DFT results

BCl₃ + CH₃CH₂OH → BCl₂OCH₂CH₃ + HCl (gas-phase protonolysis)
functional: ωB97X-D3(BJ)
B-Cl distance (reacting bond in the first reactant): 1.74 Å
B-Cl Mayer bond order (reacting bond in the first reactant): 1.33
Hirshfeld charge on the B in the first reactant: 0.16 e
H-O distance (reacting bond in the second reactant): 0.96 Å
H-O Mayer bond order (reacting bond in the second reactant): 0.98